Computed values

| crystal | space group | theory | result |
|---|---|---|---|
| Cu₇Ag | Cmmm | r²SCAN | worst-axis ρ_0λ 8.10 ×10⁻¹⁶ Ω m² |
| LuAuIn | P6̄2m | r²SCAN | worst-axis ρ_0λ 65.3 ×10⁻¹⁶ Ω m² |
| Ca₆Pd₂AuN | P2₁/c | r²SCAN | worst-axis ρ_0λ 39.7 ×10⁻¹⁶ Ω m² |
| Sr₂Ca₂Ag₁₅ | R3̄m | r²SCAN | worst-axis ρ_0λ 17.1 ×10⁻¹⁶ Ω m² |
| EuYNi₂Ge₄ | Amm2 | r²SCAN | worst-axis ρ_0λ 25.1 ×10⁻¹⁶ Ω m² |
| Nb₁₂GaSn₃ | Pmmm | r²SCAN | worst-axis ρ_0λ 12.6 ×10⁻¹⁶ Ω m² |
| Pt₃Cu₃Al₂ | Pmmm | r²SCAN | worst-axis ρ_0λ 22.7 ×10⁻¹⁶ Ω m² |
| C14 ScFe₂ | - | r²SCAN | worst-axis ρ_0λ 19.9 ×10⁻¹⁶ Ω m²; transport spin polarisation 35 % |